Cadmium at the silicon position (Cd(Si)) (next to 3 Co and 6 Ti) in hexagonal TiCoSi in P-62m (1/9 substitution) was studied in r2SCAN+SOC (remark: doubtful: it includes the strain energy of another functional's geometry), where its ΔE_sub equals 3.73 eV.
Within GGA-PBEsol, zirconium at the titanium position (Zr(Ti)) (14-fold site) in trigonal Ti₁₀Sn₇ in P-31m (1/20 substitution) is found to have a ΔE_sub of -0.14 eV.